Relaxed structures from a DFT study of Cu on Cd's site in Mg3CdTe4 (P-43m)

They can include metastable forms and reference structures, such as a clean host or a free molecule. Learned potentials proposed many of the starting structures, and made any amorphous part.

A periodic cell (Cd5CuMg18Te24, charge -1), relaxed in r2SCAN+rVV10:
48
Lattice="6.4584 -6.4584 6.4584 6.4584 -6.4584 -6.4584 6.4584 12.9167 0" pbc="T T T"
Cu 12.921 6.447 -6.449
Te 7.962 -4.947 -4.941
Te 11.405 4.944 -4.943
Te 11.269 -1.653 -4.843
Te 8.102 1.651 -4.837
Mg 9.613 -6.428 -3.285
Mg 6.487 -3.285 -3.288
Mg 12.89 3.292 -3.289
Mg 9.76 6.432 -3.287
Mg 12.911 -3.223 -3.223
Mg 9.691 0.001 -3.236
Mg 6.457 3.224 -3.221
Te 11.261 -4.833 -1.651
Te 8.087 -1.647 -1.653
Te 11.293 1.651 -1.653
Te 8.113 4.834 -1.655
Te 4.81 -4.8 -1.632
Te 14.565 -1.63 -1.638
Te 4.801 1.631 -1.638
Te 14.566 4.802 -1.629
Te 11.412 -11.406 -1.502
Mg 9.751 -9.744 -0.04
Cd 6.457 -6.457 -0.014
Cd 12.901 -6.47 0.007
Mg 9.679 -3.236 0.002
Mg 16.206 -3.165 0.04
Cd 6.43 -0.02 -0.003
Cd 12.944 0.025 0.002
Mg 3.159 3.162 0.041
Mg 9.694 3.238 -0.001
Cd 6.473 6.468 0.001
Mg 9.626 9.743 -0.041
Te 8.085 -4.82 1.647
Te 11.287 -1.627 1.628
Te 8.084 1.632 1.626
Te 11.28 4.83 1.645
Te 11.26 -8.091 1.656
Te 4.806 -1.651 1.655
Te 14.565 1.657 1.657
Te 8.111 8.094 1.653
Mg 9.682 -0.001 3.239
Mg 9.613 -6.512 3.282
Mg 6.398 -3.284 3.284
Mg 12.96 3.285 3.28
Mg 9.751 6.517 3.288
Te 8.086 -1.647 4.824
Te 11.28 1.643 4.824
Te 14.419 4.94 4.949

A periodic cell (Cd5CuMg18Te24, charge +1, net moment 2 μB), relaxed in r2SCAN+rVV10:
48
Lattice="6.4584 -6.4584 6.4584 6.4584 -6.4584 -6.4584 6.4584 12.9167 0" pbc="T T T"
Te 7.949 -4.973 -4.992
Te 11.408 4.986 -4.992
Te 11.276 -1.651 -4.833
Te 8.09 1.655 -4.834
Mg 9.655 -6.487 -3.307
Mg 6.433 -3.265 -3.313
Mg 12.931 3.27 -3.317
Mg 9.71 6.492 -3.303
Mg 9.684 0.003 -3.244
Te 4.837 -4.832 -1.658
Te 11.223 -4.838 -1.677
Te 8.091 -1.686 -1.688
Te 11.284 1.688 -1.69
Te 8.146 4.837 -1.675
Te 14.534 4.83 -1.663
Te 14.52 -1.624 -1.611
Te 4.853 1.621 -1.602
Te 1.565 -1.546 -1.432
Te 17.806 1.546 -1.418
Cd 6.458 -6.46 0.002
Cd 12.869 -6.431 -0.004
Mg 3.263 -3.259 0.004
Mg 9.671 -3.244 0.008
Mg 16.149 -3.209 -0.016
Cd 6.491 -0.058 0.004
Cd 12.884 0.053 -0.001
Mg 3.222 3.211 -0.016
Mg 9.702 3.244 0.006
Mg 16.108 3.261 0.011
Cd 6.507 6.429 0.001
Te 11.274 -1.629 1.626
Te 8.1 1.631 1.627
Te 11.235 -8.061 1.655
Te 8.08 -4.844 1.672
Te 4.856 -1.692 1.664
Te 14.51 1.691 1.661
Te 11.291 4.844 1.672
Te 8.137 8.068 1.657
Mg 12.915 -3.216 3.232
Mg 9.687 0.001 3.236
Mg 6.452 3.218 3.228
Mg 9.66 -6.451 3.309
Mg 6.465 -3.283 3.316
Mg 12.908 3.279 3.313
Mg 9.717 6.454 3.311
Te 8.078 -1.623 4.856
Te 11.298 1.623 4.861
Cu 12.92 6.452 6.362

A periodic cell (Cd5CuMg18Te24, charge +3), relaxed in r2SCAN+rVV10:
48
Lattice="6.4584 -6.4584 6.4584 6.4584 -6.4584 -6.4584 6.4584 12.9167 0" pbc="T T T"
Te 7.481 -5.425 -4.832
Te 11.289 -1.653 -4.804
Te 8.084 1.643 -4.791
Te 11.905 5.449 -4.831
Mg 9.65 -6.555 -3.202
Mg 6.364 -3.269 -3.199
Mg 9.69 -0.007 -3.231
Mg 13.011 3.267 -3.208
Mg 9.727 6.566 -3.216
Te 11.213 -4.845 -1.678
Te 8.096 -1.706 -1.702
Te 11.287 1.695 -1.708
Te 8.174 4.845 -1.687
Te 1.632 -1.609 -1.586
Te 14.446 -1.573 -1.642
Te 4.928 1.557 -1.623
Te 17.723 1.621 -1.574
Te 4.848 -4.848 -1.526
Te 14.512 4.852 -1.529
Mg 15.82 -3.534 -0.365
Mg 3.535 3.51 -0.358
Cd 12.84 -6.388 0.042
Mg 9.69 -3.226 -0.01
Cd 6.562 -0.082 0.041
Cd 12.816 0.053 0.03
Mg 9.69 3.212 -0.016
Cd 6.542 6.377 0.04
Mg 9.695 9.669 0.036
Mg 9.673 -9.656 0.05
Cd 6.454 -6.456 0.144
Te 11.262 -1.639 1.645
Te 8.12 1.626 1.64
Te 14.536 1.651 1.641
Te 11.265 -8.089 1.67
Te 8.113 -4.797 1.672
Te 4.82 -1.655 1.652
Te 11.255 4.797 1.668
Te 8.111 8.092 1.659
Mg 12.927 -3.187 3.233
Mg 9.691 -0.005 3.236
Mg 6.446 3.174 3.216
Mg 9.7 -6.414 3.254
Mg 6.479 -3.238 3.258
Mg 12.893 3.232 3.252
Mg 9.678 6.414 3.253
Te 8.012 -1.576 4.851
Te 11.365 1.57 4.854
Cu 6.467 -6.442 5.84

A periodic cell (Cd5CuMg18Te24, net moment 1 μB), relaxed in r2SCAN+rVV10:
48
Lattice="6.4584 -6.4584 6.4584 6.4584 -6.4584 -6.4584 6.4584 12.9167 0" pbc="T T T"
Te 7.989 -4.91 -5.034
Te 11.359 4.931 -5.036
Te 11.291 -1.622 -4.829
Mg 9.627 -6.458 -3.342
Mg 6.457 -3.272 -3.339
Mg 12.899 3.286 -3.346
Mg 9.727 6.47 -3.338
Mg 12.899 -3.236 -3.229
Mg 9.673 0.008 -3.238
Te 4.834 -4.829 -1.681
Te 11.213 -4.84 -1.681
Te 8.081 -1.683 -1.684
Te 11.276 1.696 -1.689
Te 8.142 4.85 -1.681
Te 14.524 4.837 -1.685
Te 14.517 -1.63 -1.621
Te 4.842 1.639 -1.614
Te 11.36 -11.361 -1.416
Te 8.002 11.365 -1.426
Cd 12.856 -6.449 -0.01
Mg 3.251 -3.25 -0.011
Mg 9.66 -3.247 0.008
Mg 16.127 -3.228 0
Cd 6.467 -0.048 -0.004
Cd 12.892 0.058 -0.014
Mg 3.232 3.239 0.004
Mg 9.695 3.257 0.005
Mg 16.11 3.262 -0.005
Cd 6.504 6.455 -0.004
Cd 12.91 6.462 -0.004
Te 14.519 -4.82 1.625
Te 11.27 -1.622 1.612
Te 8.086 1.639 1.617
Te 11.216 -8.06 1.665
Te 8.075 -4.84 1.675
Te 4.849 -1.691 1.665
Te 14.508 1.698 1.658
Te 11.285 4.847 1.672
Te 8.145 8.074 1.664
Mg 12.91 -3.209 3.229
Mg 9.68 0.007 3.222
Mg 9.632 -6.464 3.337
Mg 6.453 -3.284 3.333
Mg 12.912 3.288 3.327
Mg 9.733 6.471 3.335
Te 8.086 -1.612 4.842
Te 11.277 1.621 4.844
Cu 6.462 -6.461 6.442

A periodic cell (Cd5CuMg18Te24, charge +2, net moment 1 μB), relaxed in r2SCAN+rVV10 with forces of up to 0.10 eV/Å left:
48
Lattice="6.4584 -6.4584 6.4584 6.4584 -6.4584 -6.4584 6.4584 12.9167 0" pbc="T T T"
Te 7.486 -5.422 -4.809
Te 11.296 -1.645 -4.809
Te 8.078 1.634 -4.8
Te 11.906 5.451 -4.81
Mg 9.627 -6.574 -3.198
Mg 6.348 -3.291 -3.194
Mg 9.691 -0.005 -3.225
Mg 13.029 3.289 -3.199
Mg 9.746 6.584 -3.206
Te 11.21 -4.848 -1.685
Te 8.095 -1.705 -1.707
Te 11.288 1.697 -1.712
Te 8.173 4.844 -1.692
Te 1.623 -1.616 -1.597
Te 14.458 -1.578 -1.648
Te 4.92 1.567 -1.637
Te 17.736 1.62 -1.586
Te 4.821 -4.82 -1.5
Te 14.545 4.825 -1.501
Mg 15.832 -3.529 -0.358
Mg 3.526 3.506 -0.351
Cd 12.831 -6.411 0.034
Mg 9.678 -3.24 -0.012
Cd 6.546 -0.08 0.032
Cd 12.832 0.061 0.025
Mg 9.702 3.229 -0.017
Cd 6.549 6.399 0.03
Mg 3.216 -3.214 0.052
Mg 16.15 3.221 0.062
Cd 12.911 6.459 0.125
Te 11.261 -1.643 1.627
Te 8.119 1.632 1.624
Te 11.269 -8.092 1.672
Te 8.111 -4.8 1.674
Te 4.828 -1.639 1.658
Te 14.534 1.635 1.651
Te 11.256 4.798 1.671
Te 8.104 8.094 1.665
Mg 12.927 -3.184 3.226
Mg 9.691 -0.004 3.217
Mg 6.448 3.174 3.216
Mg 12.91 3.241 3.248
Mg 9.682 -6.436 3.255
Mg 6.458 -3.247 3.253
Mg 9.694 6.437 3.253
Te 8.021 -1.576 4.836
Te 11.355 1.569 4.838
Cu 6.463 -6.45 5.87

A periodic cell (Cd5CuMg18Te24, charge +2, net moment 3 μB), relaxed in r2SCAN+rVV10:
48
Lattice="6.4584 -6.4584 6.4584 6.4584 -6.4584 -6.4584 6.4584 12.9167 0" pbc="T T T"
Te 7.968 -4.971 -5.003
Te 11.4 4.973 -4.997
Te 11.277 -1.659 -4.84
Te 8.095 1.654 -4.84
Mg 9.677 -6.483 -3.271
Mg 6.436 -3.252 -3.292
Mg 9.687 0 -3.263
Mg 12.932 3.25 -3.292
Mg 9.695 6.484 -3.27
Te 4.825 -4.816 -1.655
Te 11.238 -4.824 -1.666
Te 8.099 -1.677 -1.695
Te 11.282 1.669 -1.692
Te 8.137 4.818 -1.667
Te 14.552 4.811 -1.66
Te 14.522 -1.619 -1.623
Te 4.854 1.611 -1.619
Te 1.513 -1.493 -1.482
Te 17.856 1.497 -1.481
Mg 9.69 -9.691 0.008
Cd 12.888 -6.422 -0.013
Mg 3.227 -3.227 0.004
Mg 9.686 -3.216 -0.002
Mg 16.141 -3.216 -0.03
Cd 6.487 -0.06 -0.014
Cd 12.889 0.049 -0.014
Mg 3.235 3.214 -0.034
Mg 9.691 3.21 -0.006
Cd 6.494 6.415 -0.009
Cd 12.917 6.453 -0.017
Te 11.256 -8.069 1.635
Te 8.084 -4.835 1.633
Te 11.284 -1.619 1.629
Te 8.093 1.614 1.627
Te 11.287 4.832 1.635
Te 8.118 8.073 1.635
Te 4.845 -1.676 1.653
Te 14.525 1.675 1.653
Mg 12.918 -3.219 3.215
Mg 9.688 -0.002 3.232
Mg 6.456 3.214 3.212
Mg 9.667 -6.435 3.262
Mg 6.489 -3.267 3.279
Mg 12.883 3.261 3.28
Mg 9.708 6.435 3.262
Te 8.078 -1.622 4.85
Te 11.298 1.617 4.856
Cu 12.915 6.457 6.446

A periodic cell (Cd11CuMg36Te48, charge -1), relaxed in r2SCAN+rVV10:
96
Lattice="6.4584 12.9167 6.4584 6.4584 6.4584 -12.9167 -6.4584 12.9167 -6.4584" pbc="T T T"
Cu -0.002 19.365 -19.363
Te 1.503 20.879 -17.845
Mg 3.151 19.403 -16.208
Mg 3.228 25.817 -16.139
Te 1.627 17.726 -14.558
Te 4.796 20.985 -14.567
Te 4.806 27.467 -14.554
Te 4.815 14.546 -14.546
Cd 6.453 12.897 -12.913
Mg 3.212 16.143 -12.917
Cd -0.012 19.362 -12.931
Cd 6.455 19.387 -12.911
Mg 3.219 22.591 -12.926
Cd 6.455 25.845 -12.914
Te 4.817 11.262 -11.276
Te 1.625 14.544 -11.273
Te 8.09 14.545 -11.274
Te -1.642 17.733 -11.279
Te 4.818 17.732 -11.276
Te 1.624 20.998 -11.278
Te 8.112 20.987 -11.254
Te 4.825 24.18 -11.284
Te 8.097 27.464 -11.267
Mg 6.412 29.12 -9.756
Mg 6.489 9.612 -9.75
Mg 3.23 12.9 -9.693
Mg -0.028 16.122 -9.674
Mg 6.467 16.151 -9.674
Mg 3.218 19.363 -9.678
Mg 6.469 22.593 -9.675
Mg 3.237 25.837 -9.691
Mg 9.682 25.813 -9.685
Mg 9.761 19.413 -9.606
Te 4.813 8.086 -8.103
Te 1.626 11.276 -8.09
Te 8.074 11.254 -8.11
Te -1.666 14.54 -8.094
Te 4.818 14.549 -8.092
Te 1.615 17.73 -8.083
Te 8.105 17.735 -8.087
Te 4.812 21.003 -8.082
Te 1.634 24.2 -8.094
Te 8.108 24.172 -8.067
Te 4.836 27.477 -8.109
Te 11.404 20.883 -7.963
Mg 3.229 9.672 -6.464
Cd -0.032 12.907 -6.463
Cd 6.479 12.916 -6.462
Mg 3.223 16.14 -6.451
Cd 6.477 19.375 -6.45
Mg 9.756 22.524 -6.495
Cd 6.445 25.818 -6.461
Mg -3.314 16.06 -6.408
Mg 9.76 16.212 -6.413
Cd -0.019 19.367 -6.431
Mg 3.216 22.6 -6.437
Te 11.401 17.853 -4.938
Te 1.632 8.085 -4.817
Te -1.657 11.271 -4.819
Te 4.824 11.28 -4.827
Te 1.623 14.538 -4.823
Te 8.115 14.564 -4.836
Te -1.665 17.709 -4.835
Te 4.817 17.744 -4.818
Te 1.608 21.017 -4.797
Te 8.102 21.011 -4.81
Te 4.8 24.204 -4.803
Mg 9.753 19.323 -3.297
Mg 3.213 6.437 -3.217
Mg -0.017 9.685 -3.235
Mg 6.452 9.681 -3.223
Mg 3.227 12.91 -3.226
Mg -0.023 16.134 -3.229
Mg 6.474 16.148 -3.232
Mg 3.217 19.379 -3.215
Mg 6.444 22.59 -3.229
Mg 0.027 22.663 -3.152
Mg 3.143 25.77 -3.155
Te 1.629 4.803 -1.63
Te 4.812 8.086 -1.632
Te 1.629 11.273 -1.631
Te 4.828 14.551 -1.638
Te 1.626 17.72 -1.627
Te 8.108 17.75 -1.647
Te 4.799 21.018 -1.613
Te 1.499 24.303 -1.504
Mg 3.232 9.69 0.017
Cd 6.459 12.917 0.023
Mg 3.234 16.137 0.021
Mg 9.68 16.132 -0.004
Cd 6.448 19.362 -0.003
Mg 3.151 22.66 -0.035
Te 8.099 14.55 1.648
Te 4.82 11.277 1.651
Te 4.844 17.714 1.66
Mg 6.416 16.064 3.304

A periodic cell (Cd11CuMg36Te48, charge +1, net moment 2 μB), relaxed in r2SCAN+rVV10:
96
Lattice="6.4584 12.9167 6.4584 6.4584 6.4584 -12.9167 -6.4584 12.9167 -6.4584" pbc="T T T"
Te 1.532 20.806 -17.822
Mg 3.24 12.899 -16.121
Mg 0.036 16.167 -16.149
Mg 3.225 19.329 -16.144
Te 4.799 20.993 -14.561
Te 4.824 14.561 -14.54
Te 1.639 17.731 -14.511
Te 4.821 27.458 -14.535
Cu 6.396 6.523 -12.921
Cd -0.027 12.949 -12.897
Cd 6.457 12.945 -12.893
Mg 3.233 16.142 -12.89
Cd -0.002 19.373 -12.887
Cd 6.448 19.387 -12.911
Mg 3.209 22.59 -12.925
Cd 6.458 25.819 -12.894
Te 4.821 11.262 -11.296
Te 1.627 14.552 -11.257
Te 8.1 14.567 -11.253
Te 4.82 17.751 -11.267
Te 1.628 21.011 -11.263
Te 8.087 21.019 -11.267
Te 4.802 24.183 -11.283
Te 8.103 27.451 -11.257
Te -1.638 17.737 -11.25
Mg 3.26 6.48 -9.724
Mg 6.423 9.626 -9.738
Mg -0.006 9.703 -9.67
Mg 3.234 12.91 -9.68
Mg 9.678 12.903 -9.679
Mg 0.004 16.159 -9.655
Mg 6.46 16.168 -9.673
Mg 3.216 19.375 -9.662
Mg 9.683 19.404 -9.671
Mg 0.006 22.613 -9.667
Mg 6.444 22.609 -9.673
Mg 3.231 25.836 -9.69
Mg -3.272 12.943 -9.625
Te 4.823 8.078 -8.084
Te 8.069 11.231 -8.139
Te 1.647 11.278 -8.079
Te -1.628 14.542 -8.061
Te 4.828 14.556 -8.09
Te 8.094 17.774 -8.074
Te 4.796 21.029 -8.072
Te 1.638 24.213 -8.078
Te 8.078 24.199 -8.064
Te 4.82 27.493 -8.104
Te 1.619 17.756 -8.045
Te 11.373 20.884 -7.987
Cd 0.02 6.463 -6.456
Cd 6.486 12.918 -6.487
Mg -3.28 16.091 -6.46
Mg 9.728 16.202 -6.476
Mg 9.693 22.58 -6.479
Mg 3.232 3.245 -6.445
Mg -3.243 9.71 -6.415
Mg 3.246 9.696 -6.447
Cd 0.023 12.915 -6.427
Mg 3.231 16.15 -6.437
Cd -0.031 19.389 -6.405
Cd 6.431 19.392 -6.442
Mg 3.204 22.613 -6.42
Te 8.134 14.573 -4.854
Te 11.45 17.852 -4.91
Te 1.658 8.085 -4.815
Te -1.602 11.264 -4.798
Te 4.854 11.291 -4.828
Te 1.649 14.549 -4.798
Te -1.68 17.698 -4.822
Te 4.818 17.748 -4.8
Te 8.094 21.015 -4.82
Te 4.785 24.224 -4.776
Te 1.603 21.042 -4.748
Mg -0.02 3.207 -3.186
Mg 3.232 6.455 -3.196
Mg 0.035 9.679 -3.204
Mg 3.253 12.912 -3.221
Mg -0.013 16.134 -3.22
Mg 6.476 16.145 -3.24
Mg 3.219 19.377 -3.197
Mg -0.019 22.67 -3.146
Te 8.121 17.752 -1.658
Te 1.619 4.818 -1.602
Te 4.82 8.106 -1.605
Te 1.65 11.294 -1.613
Te 4.834 14.565 -1.634
Te 1.624 17.724 -1.624
Te 4.812 21.031 -1.61
Te 1.514 24.337 -1.423
Mg 3.233 9.705 0.032
Cd 6.455 12.932 0.007
Mg 3.233 16.145 0.015
Te 4.845 17.73 1.649
Te 4.828 11.306 1.664
Te 8.09 14.562 1.655

A periodic cell (Cd11CuMg36Te48, net moment 1 μB), relaxed in r2SCAN+rVV10:
96
Lattice="6.4584 12.9167 6.4584 6.4584 6.4584 -12.9167 -6.4584 12.9167 -6.4584" pbc="T T T"
Te 1.623 17.75 -14.603
Te 4.811 27.44 -14.547
Mg 3.228 9.69 -12.917
Mg 3.215 16.165 -12.948
Cd 0 19.374 -12.947
Mg 3.22 22.584 -12.945
Cd 6.455 25.806 -12.917
Te 4.817 11.304 -11.292
Te 1.631 14.568 -11.295
Te -1.631 17.75 -11.294
Te 4.808 17.749 -11.294
Te 1.623 21.006 -11.294
Te 4.814 24.169 -11.296
Te 8.112 20.99 -11.245
Mg 6.471 9.639 -9.79
Mg 6.448 29.104 -9.783
Mg -0.022 9.698 -9.675
Mg 3.225 12.933 -9.694
Mg 0.006 16.165 -9.692
Mg 6.444 16.154 -9.7
Mg 3.219 19.382 -9.69
Mg 0.011 22.612 -9.686
Mg 6.452 22.59 -9.684
Mg 3.237 25.826 -9.698
Mg -3.282 12.913 -9.58
Mg 9.724 19.389 -9.596
Te 4.834 8.084 -8.145
Te 8.078 11.239 -8.14
Te 1.644 11.283 -8.102
Te -1.612 14.564 -8.086
Te 4.821 14.56 -8.094
Te 8.066 17.735 -8.087
Te 1.63 17.758 -8.075
Te 4.796 21.022 -8.079
Te 1.636 24.214 -8.082
Te 8.071 24.198 -8.084
Te 4.822 27.503 -8.137
Te 11.366 20.915 -7.917
Mg 3.249 9.676 -6.484
Cd 0.022 12.918 -6.455
Cd 6.469 12.899 -6.487
Mg -3.229 16.144 -6.455
Mg 9.682 16.141 -6.473
Mg 3.229 16.15 -6.452
Cd 6.434 19.379 -6.458
Cd 6.427 25.857 -6.463
Mg -3.227 9.676 -6.437
Cd 0.003 19.398 -6.426
Mg 3.212 22.619 -6.429
Te -4.902 14.452 -5.005
Te 11.378 17.821 -5.028
Te 1.653 8.092 -4.832
Te -1.608 11.269 -4.827
Te 4.832 11.278 -4.835
Te 1.651 14.547 -4.812
Te 8.095 14.54 -4.833
Te -1.63 17.732 -4.816
Te 4.814 17.745 -4.811
Te 1.623 21.044 -4.764
Te 8.067 21.027 -4.826
Te 4.783 24.234 -4.782
Mg -3.266 12.926 -3.321
Mg 9.737 19.371 -3.331
Mg -3.218 6.436 -3.22
Mg 3.248 6.469 -3.226
Mg 0.028 9.689 -3.223
Mg 3.253 12.915 -3.223
Mg -0.004 16.128 -3.225
Mg 6.467 16.145 -3.233
Mg 3.213 19.366 -3.207
Mg 0.001 3.175 -3.13
Mg 0.001 22.648 -3.132
Te -1.657 14.525 -1.666
Te 8.136 17.748 -1.678
Te 1.65 4.843 -1.629
Te -1.635 8.105 -1.648
Te 4.834 8.112 -1.622
Te 1.657 11.288 -1.622
Te 4.844 14.552 -1.622
Te 1.637 17.706 -1.617
Te 4.823 20.992 -1.618
Te 1.536 24.278 -1.429
Cu 0.003 0.011 -0.004
Cd 0.006 6.482 -0.003
Mg 3.252 9.71 0.03
Cd 0.003 12.93 -0.001
Cd 6.469 12.924 0.031
Mg 3.242 16.126 0.03
Mg 9.685 16.142 0.001
Cd 6.482 19.343 0.006
Te 1.643 8.107 1.642
Te 1.642 20.974 1.635
Te 4.841 11.302 1.686
Te 8.102 14.551 1.673
Te 4.858 17.697 1.673
Mg 3.221 6.443 3.221

A periodic cell (Cd5CuMg18Te24, charge +2, net moment 3 μB), relaxed in HSE06:
48
Lattice="6.4584 -6.4584 6.4584 6.4584 -6.4584 -6.4584 6.4584 12.9167 0" pbc="T T T"
Te 7.994 -4.966 -5.001
Te 11.374 4.966 -4.997
Te 11.275 -1.659 -4.839
Te 8.099 1.654 -4.838
Mg 9.692 -6.5 -3.255
Mg 6.42 -3.247 -3.279
Mg 9.688 0 -3.26
Mg 12.947 3.244 -3.28
Mg 9.681 6.501 -3.254
Te 11.24 -4.824 -1.67
Te 8.1 -1.68 -1.699
Te 11.281 1.673 -1.697
Te 8.135 4.817 -1.671
Te 14.555 4.812 -1.654
Te 4.821 -4.817 -1.648
Te 14.514 -1.615 -1.623
Te 4.864 1.608 -1.619
Te 1.536 -1.495 -1.485
Te 17.831 1.499 -1.486
Mg 16.124 -3.233 -0.053
Mg 3.252 3.231 -0.058
Cd 12.891 -6.417 -0.015
Mg 3.243 -3.241 0.027
Mg 9.689 -3.216 -0.007
Cd 6.496 -0.059 -0.014
Cd 12.88 0.047 -0.014
Mg 9.689 3.21 -0.011
Mg 16.132 3.24 0.031
Cd 6.491 6.411 -0.013
Cd 12.918 6.453 -0.012
Te 11.259 -8.064 1.638
Te 8.086 -4.832 1.627
Te 11.28 -1.619 1.629
Te 8.097 1.615 1.628
Te 11.285 4.828 1.627
Te 8.114 8.068 1.638
Te 4.853 -1.68 1.66
Te 14.517 1.679 1.66
Mg 9.681 -6.409 3.246
Mg 12.917 -3.218 3.211
Mg 9.689 -0.002 3.233
Mg 6.456 3.213 3.21
Mg 9.694 6.409 3.245
Mg 6.514 -3.26 3.272
Mg 12.857 3.256 3.274
Te 8.077 -1.617 4.85
Te 11.298 1.613 4.856
Cu 12.913 6.457 6.453

A periodic cell (Cd5CuMg18Te24, charge +1, net moment 2 μB), relaxed in HSE06 with forces of up to 0.11 eV/Å left:
48
Lattice="6.4584 -6.4584 6.4584 6.4584 -6.4584 -6.4584 6.4584 12.9167 0" pbc="T T T"
Te 7.958 -4.973 -4.984
Te 11.396 4.99 -4.984
Te 11.267 -1.659 -4.834
Te 8.1 1.662 -4.834
Mg 9.671 -6.507 -3.287
Mg 6.413 -3.256 -3.295
Mg 12.952 3.263 -3.301
Mg 9.692 6.512 -3.281
Mg 9.684 0.003 -3.242
Te 11.223 -4.835 -1.679
Te 8.09 -1.689 -1.691
Te 11.284 1.691 -1.693
Te 8.144 4.833 -1.675
Te 14.534 4.836 -1.653
Te 4.838 -4.837 -1.649
Te 14.51 -1.617 -1.616
Te 4.861 1.614 -1.609
Te 1.595 -1.557 -1.433
Te 17.781 1.556 -1.414
Cd 6.458 -6.46 0.012
Cd 12.878 -6.422 -0.007
Mg 3.275 -3.272 0.021
Mg 9.672 -3.241 0.009
Mg 16.139 -3.212 -0.041
Cd 6.495 -0.055 0.004
Cd 12.879 0.05 -0.001
Mg 3.23 3.215 -0.041
Mg 9.7 3.241 0.008
Mg 16.095 3.276 0.031
Cd 6.498 6.421 -0.002
Te 11.272 -1.623 1.625
Te 8.101 1.626 1.626
Te 11.242 -8.053 1.651
Te 8.081 -4.841 1.668
Te 4.863 -1.695 1.665
Te 14.503 1.692 1.661
Te 11.291 4.842 1.669
Te 8.132 8.061 1.654
Mg 12.913 -3.214 3.228
Mg 9.688 0.002 3.237
Mg 6.454 3.214 3.225
Mg 9.668 -6.439 3.296
Mg 6.479 -3.279 3.313
Mg 12.895 3.276 3.309
Mg 9.708 6.439 3.299
Te 8.075 -1.617 4.854
Te 11.3 1.619 4.86
Cu 12.923 6.448 6.333

A periodic cell (Cd5CuMg18Te24, net moment 1 μB), relaxed in HSE06:
48
Lattice="6.4584 -6.4584 6.4584 6.4584 -6.4584 -6.4584 6.4584 12.9167 0" pbc="T T T"
Te 8.005 -4.892 -5.029
Te 11.343 4.914 -5.032
Te 11.29 -1.619 -4.829
Mg 9.632 -6.459 -3.337
Mg 6.453 -3.266 -3.332
Mg 12.903 3.281 -3.339
Mg 9.722 6.473 -3.334
Mg 12.9 -3.236 -3.233
Mg 9.675 0.008 -3.235
Te 4.835 -4.832 -1.677
Te 11.219 -4.84 -1.683
Te 8.079 -1.678 -1.681
Te 11.278 1.692 -1.686
Te 8.136 4.849 -1.682
Te 14.526 4.839 -1.681
Te 14.511 -1.628 -1.621
Te 4.848 1.638 -1.616
Te 17.801 1.569 -1.416
Te 8.019 11.352 -1.43
Cd 12.857 -6.445 -0.01
Mg 3.257 -3.257 0.001
Mg 9.663 -3.245 0.003
Mg 16.119 -3.237 -0.012
Cd 6.47 -0.045 -0.004
Cd 12.888 0.054 -0.014
Mg 3.24 3.248 -0.008
Mg 9.694 3.256 0.002
Mg 16.102 3.269 0.008
Cd 6.503 6.454 -0.004
Cd 12.91 6.461 -0.003
Te 14.522 -4.824 1.626
Te 11.268 -1.622 1.612
Te 8.089 1.637 1.615
Te 11.222 -8.054 1.663
Te 8.075 -4.837 1.67
Te 4.855 -1.686 1.664
Te 14.501 1.692 1.657
Te 11.285 4.844 1.669
Te 8.14 8.068 1.665
Mg 12.911 -3.209 3.225
Mg 9.68 0.007 3.222
Mg 9.635 -6.458 3.332
Mg 6.454 -3.281 3.329
Mg 12.91 3.285 3.325
Mg 9.729 6.465 3.33
Te 8.081 -1.606 4.842
Te 11.281 1.616 4.844
Cu 6.458 -6.459 6.445

A periodic cell (Cd5CuMg18Te24, charge -1), relaxed in HSE06:
48
Lattice="6.4584 -6.4584 6.4584 6.4584 -6.4584 -6.4584 6.4584 12.9167 0" pbc="T T T"
Cu 12.919 6.451 -6.451
Te 7.979 -4.932 -4.924
Te 11.39 4.931 -4.924
Te 11.271 -1.646 -4.841
Te 8.1 1.647 -4.838
Mg 9.62 -6.432 -3.283
Mg 6.481 -3.284 -3.285
Mg 12.893 3.288 -3.285
Mg 9.752 6.436 -3.285
Mg 12.912 -3.223 -3.225
Mg 9.689 0.002 -3.234
Mg 6.456 3.225 -3.224
Te 8.083 -1.645 -1.652
Te 11.293 1.649 -1.65
Te 8.109 4.834 -1.653
Te 4.812 -4.809 -1.628
Te 11.264 -4.833 -1.649
Te 14.559 -1.63 -1.635
Te 4.81 1.63 -1.635
Te 14.563 4.81 -1.627
Te 11.391 -11.391 -1.519
Te 7.98 11.387 -1.523
Mg 9.744 -9.737 -0.036
Cd 6.458 -6.458 -0.011
Cd 12.9 -6.467 0.004
Mg 9.679 -3.234 0.001
Mg 16.204 -3.169 0.039
Cd 6.432 -0.024 -0.003
Cd 12.941 0.026 0
Mg 3.164 3.167 0.039
Mg 9.693 3.236 -0.001
Cd 6.473 6.466 0
Mg 9.63 9.737 -0.038
Te 8.086 -4.822 1.642
Te 11.286 -1.623 1.626
Te 8.085 1.627 1.625
Te 11.282 4.827 1.641
Te 8.105 8.089 1.649
Te 11.265 -8.087 1.651
Te 4.814 -1.651 1.65
Te 14.557 1.655 1.652
Mg 9.683 0 3.241
Mg 9.621 -6.505 3.279
Mg 6.404 -3.283 3.281
Mg 12.958 3.284 3.279
Mg 9.746 6.509 3.282
Te 8.083 -1.642 4.827
Te 11.284 1.641 4.827
